With r2SCAN molecular dynamics, we obtain for the recoil ejection of OH from the surface of rearranged form of bare monoclinic HfO2(001), then modified (added HCl: 0.9 per nm²) (7.646 eV center-of-mass recoil of OH along the outward normal, with its O atom 0.94 Å below the highest atom and 2 O-Hf bonds to the substrate, cell area 1.06 nm², T = 0 K, one trajectory) a restoring force on OH at 5.94 fs of 3.79 eV/Å, a restoring force on OH at 12.77 fs of 3.74 eV/Å, a restoring force on OH at 21.07 fs of 2.67 eV/Å, a restoring force on OH at 30.07 fs of 1.83 eV/Å, a restoring force on OH at 43.57 fs of 0.57 eV/Å and a restoring force on OH at 57.02 fs of 0.43 eV/Å.